Calculated properties

Crystal	Case	Functional	Remark	Ground-state spin multiplicity
gaseous Mo(NH3)⁻	in loosely held pieces, anion of: amminemolybdenum	ωB97M-V//ωB97X-D3(BJ)	-	6
gaseous VCl3(NEt2)⁺	cation of: trichloro(diethylamido)vanadium	ωB97M-V//ωB97X-D3(BJ)	the ion is at best metastable	1
gaseous Co(SiHCl2)(acac)	acac: acetylacetonate	ωB97M-V//ωB97X-D3(BJ)	-	4
gaseous CoCp(CO)(NCMe)⁺	cation of: (acetonitrile)(carbonyl)(cyclopentadienyl)cobalt	ωB97M-V//ωB97X-D3(BJ)	-	2
gaseous RhCp(vtms)⁺	cation of: (cyclopentadienyl)(vinyltrimethylsilane)rhodium	ωB97M-V//ωB97X-D3(BJ)	-	2
gaseous WBrF4	-	ωB97M-V//ωB97X-D3(BJ)	-	2
gaseous W(vtms)(CO)4⁺	rearranged, cation of: tetracarbonyl(vinyltrimethylsilane)tungsten	ωB97M-V//ωB97X-D3(BJ)	-	2
gaseous Ni(OOH)Cl	-	ωB97M-V//ωB97X-D3(BJ)	-	3